First-principles data

Mg2RuIn (P6_3/mmc) by LDA → electronic DOS in a window of about ±0.2 eV centered on the Fermi energy 0.542 states/eV per atom
Y2Pt6Si (R-3m), (0001) surface, 5.8 Å film by AM05 → electronic DOS in a window of about ±0.2 eV centered on the Fermi energy 0.540 states/eV per atom
YbAu3 (Pmmn), (001) surface, slab thickness = 5.2 Å by PBEsol (remark: doubtful: the cells may differ in a second way, such as a distortion that only some of them made, so their differences needn't come from the stated change) → electronic DOS in a window of about ±0.2 eV centered on the Fermi energy 2.958 states/eV per atom
Li2NiO2, (0001) film, about 10 Å thick, with Cu for the outermost Li by PBEsol → electronic DOS in a window of about ±0.2 eV centered on the Fermi energy 0.263 states/eV per atom, spin polarization near the Fermi level 46.12 %, largest local spin magnetic moment μ_spin 1.409 μB